First-principles data

With rev-vdW-DF2, we obtain for Cd(OH)2 (P21) a magnetic moment of 0.0 μB/atom.
Calculations on Ca2RhH6 (I4/mmm) with r2SCAN meta-GGA yield a magnetic moment of 0.0 μB/atom.
With r2SCAN+D4, we obtain for LiCd2Cl5 (P3m1) a magnetic moment of 0.0 μB/atom.
With DFT (PBEsol), we obtain for Ti2FeRu (Fm-3m) a magnetic moment of 0.0 μB/atom.
Calculations on CaY2Se4 (Cmmm) with r2SCAN+rVV10 yield a magnetic moment of 0.0 μB/atom.
With r2SCAN meta-GGA, we obtain for NbZnAl2 (I4/mmm) a magnetic moment of 0.0 μB/atom.
With DFT (PBEsol), we obtain for Nb4TcSb (P3m1) a magnetic moment of 0.0 μB/atom.
Calculations on TlIn(BO3)2 (R-3) with r2SCAN meta-GGA yield a magnetic moment of 0.0 μB/atom.
With r2SCAN+rVV10, we obtain for KLuS2 (potassium lutetium sulfide) (R-3m) a magnetic moment of 0.0 μB/atom.
With r2SCAN meta-GGA, we obtain for AgTaWO6 (Imm2) a magnetic moment of 0.0 μB/atom.
With r2SCAN+rVV10, we obtain for NaInBr2 (Cmcm) a magnetic moment of 0.0 μB/atom.
Calculations on CaGeN2 (Pna21) with r2SCAN meta-GGA yield a magnetic moment of 0.0 μB/atom.
With r2SCAN meta-GGA, we obtain for CuGa3P2S2 (Pmn21) a magnetic moment of 0.0 μB/atom.
With r2SCAN meta-GGA, we obtain for Li7Tl (Fm-3m) a magnetic moment of 0.0 μB/atom.
With r2SCAN meta-GGA, we obtain for HfTi2Sb (P42/mmc) (remark: the magnetic order is undecided) a magnetic moment of 0.6 μB/atom.
Calculations on Pd2BiSb (P-6m2) with r2SCAN meta-GGA yield a magnetic moment of 0.0 μB/atom.
With rev-vdW-DF2, we obtain for lanarkite-type lead oxymolybdate a magnetic moment of 0.0 μB/atom.
Calculations on TmRh2P2 (P-3m1) with r2SCAN meta-GGA (remark: 4f moments left out) yield a magnetic moment of 0.0 μB/atom.
Calculations on CsSb (I4/mmm) with r2SCAN+rVV10 yield a magnetic moment of 0.0 μB/atom.
With r2SCAN+rVV10, we obtain for Na8PdBi7Sb2 (Cmmm) a magnetic moment of 0.0 μB/atom.
Calculations on Chevrel phase HoMo6S8 with r2SCAN+rVV10 (remark: 4f moments left out) yield a magnetic moment of 0.0 μB/atom.
With r2SCAN meta-GGA, we obtain for LuBe2Si2 (I4/mmm) a magnetic moment of 0.0 μB/atom.
With DFT (PBE), we obtain for CrFeCo2B2 (Fmm2) a magnetic moment of 0.7 μB/atom.
With DFT (PBEsol), we obtain for YSnF (P4/nmm) a magnetic moment of 0.0 μB/atom.